According to DFT (r2SCAN), substitutional S on the N site (S_N) in rock salt TiN (Fm-3m) (remark: not checked against measurements) has a V_rel of 11.2 Å^3, a formation energy sensitivity to equibiaxial tensile strain in the (001) plane, ∂E_form/∂ε of -323 meV/% and a formation energy change per unit tensile strain under [100] uniaxial stress of -132 meV/%.